Computed values

HSE gives a neutral sulfur-on-selenium antisite (S_Se) (next to 4 Zn) in Zn4Mg2S3Se3 [#8] (48-atom cell, from the pure elements) a defect formation energy of -0.1 eV.

GGA-PBEsol predicts that SrIr2In2 [P4/nmm] has a lowest optical-branch frequency at the BZ center (negative for an imaginary mode) of -42.20 1/cm.

r2SCAN+rVV10 gives a (110) slab of Ag3Ti4 [#139] (10.2 Å film) a specific surface energy of 2.1 J/m².

r²SCAN gives Ni2Sr2As2N [#12] an average DOS within approximately ±0.2 eV of the Fermi level of 0.575 states/eV per atom.

GGA-PBEsol predicts that a neutral nickel-on-platinum antisite (Ni_Pt) (next to 7 Ni and 5 Pt) in Ni5Pt7 [#10] (24-atom cell) (remark: doubtful: it relaxed to a cell whose proportions differ from the given one's by over 8%) has an average DOS within approximately ±0.4 eV of the Fermi level of 1.506 states/eV per atom, a spin polarization near the Fermi level of -38.89 %, a net spin magnetization integrated over the cell of 11.12 μ_B and a highest spin magnetic moment among all atomic sites of 0.791 μ_B.

r²SCAN gives oxygen-site hydrogen (H_O) (next to 2 Nb) in R-Nb2O5 (1 in 30) a lattice parameter a of 12.91 Å, a b lattice parameter of 3.841 Å, a lattice parameter c of 3.942 Å, an average of the 2 shortest interatomic distances from the doping site of 1.960 Å and a relative variation of the volume per atom of -0.478 %.

HSE gives ordered BaIn2.5Ga1.5 [#115] an average DOS within approximately ±0.4 eV of the Fermi level of 0.239 states/eV per atom.

HSE predicts that sulfur-site arsenic (As_S) in a sheet of ordered HfS0.5Se1.5 (25% As) (remark: doubtful) has a vacuum work function of 6.2 eV.

r²SCAN gives magnesium-site lithium (Li_Mg) (site 1 of 5) in ordered Mg0.625Zn0.375O [#156] (1 in 15) a highest spin magnetic moment among all atomic sites of 0.109 μ_B.

r²SCAN gives the (110) surface of In2NAs [Pmc21] (10.1 Å film) an average distance from each atom to its closest neighbor of 2.239 Å, a vertical distance between the film's topmost and bottommost nuclei of 8.957 Å and a minimum distance between any two atoms of 2.036 Å.

r²SCAN gives a neutral As vacancy (site 3 of 3) in GaAl4P2As3 [R3m] (70-atom cell) (remark: doubtful) a net spin magnetization integrated over the cell of 0.500 μ_B and a highest spin magnetic moment among all atomic sites of 0.049 μ_B.

HISS gives a (11-20) slab of ordered Mg0.2Cd0.8Te [#160] (6.9 Å film) a conduction band minimum below the vacuum level of 3.4 eV.

r²SCAN predicts that a (001) slab of SnO2 [#62] (5.6 Å film) has a conduction band minimum below the vacuum level of 6.2 eV. As measured, SnO2 (P42/mnm) has an electron affinity of 4.5 eV.

r2SCAN+rVV10 predicts that a (100) slab of AuCo2Zr2 [#127] (6.9 Å film) has a vacuum work function of 3.6 eV.

r²SCAN predicts that a (001) slab of NiPt2 [#139] (11.0 Å film) has a vacuum work function of 5.5 eV.

PET-OMat-S (machine-learned potential) gives a (001) slab of Mn4NbP2 [#136] (7.2 Å film) a specific surface energy of 2.4 J/m².

vdW-DF predicts that the (110) surface of ScAuAgGa [F-43m] (9.2 Å film) (remark: doubtful: it includes the strain energy of another functional's geometry) has a specific surface energy of 0.9 J/m².

optPBE-vdW gives a (001) slab of MoTi5 [#2] (19.8 Å film) a vacuum work function of 4.4 eV.

WC gives Pd3Ni2CoTi6 [#65] (remark: doubtful: it includes the strain energy of another functional's geometry) an energy of mixing ΔE_mix (reference states: Ti2CoPd and Ti2NiPd, both in space group P4/mmm) of 2.031 meV per atom.

GGA-PBEsol predicts that V2CrW [Imm2] (remark: doubtful: it relaxed to a cell whose proportions differ from the given one's by over 8%) has an average DOS within approximately ±0.4 eV of the Fermi level of 0.906 states/eV per atom and an energy of mixing ΔE_mix (reference states: V3W and Cr3W, both in space group Immm) of -48.85 meV per atom.

r2SCAN+rVV10 predicts that Mn substituting for Cr in Ta3Nb2CrC6 [P3m1] (1 in 4) has an average DOS within approximately ±0.4 eV of the Fermi level of 0.316 states/eV per atom, a spin polarization near the Fermi level of -1.84 %, a net spin magnetization integrated over the cell of 9.099 μ_B and a highest spin magnetic moment among all atomic sites of 2.758 μ_B.

SOGGA gives zinc-site gallium (Ga_Zn) in ZnNb3 [#223] (1 in 8) a substitution energy E_sub of -0.9 eV.

GGA-PBEsol gives a 2D sheet of ScLuS2Br2 (remark: doubtful) an E_vac − E_VBM of 6.7 eV.

r²SCAN predicts that a (100)-oriented film of IrB (about 8 Å thick, with Pt for the outermost Ir) has a vacuum work function of 5.1 eV.